cubic WRh<sub>7</sub> (space group Fm-3m) | PET-OMat-S (machine-learned potential) | Hill shear modulus 139.7 GPa | polycrystalline Young's modulus (Hill) 355.0 GPa | stiffness matrix element C11 390.1 GPa | stiffness matrix element C12 191.7 GPa | stiffness matrix element C44 175.7 GPa | Hill-averaged Poisson ratio 0.271
orthorhombic PdCoNi<sub>6</sub> (space group Pmm2) | MACE-MPA-0 (machine-learned potential) | Hill shear modulus 81.52 GPa | polycrystalline Young's modulus (Hill) 215.4 GPa | Hill-averaged Poisson ratio 0.321 | polycrystalline longitudinal sound velocity 5.768 km/s | S-wave velocity of the polycrystalline material 2.960 km/s | Debye temperature derived from elastic moduli 436.7 K
rhombohedral SrHgS<sub>2</sub>O<sub>8</sub> (space group R-3) | r²SCAN | Hill shear modulus 21.21 GPa | polycrystalline Young's modulus (Hill) 57.32 GPa | stiffness matrix element C11 106.9 GPa | stiffness matrix element C12 57.20 GPa | stiffness matrix element C13 48.73 GPa
trigonal BaRuCoO<sub>6</sub> (space group P-31m) | PET-OMat-S (machine-learned potential) | Hill shear modulus 26.16 GPa | polycrystalline Young's modulus (Hill) 70.55 GPa | stiffness matrix element C11 171.7 GPa | stiffness matrix element C12 97.83 GPa | stiffness matrix element C13 39.43 GPa | stiffness matrix element C33 81.05 GPa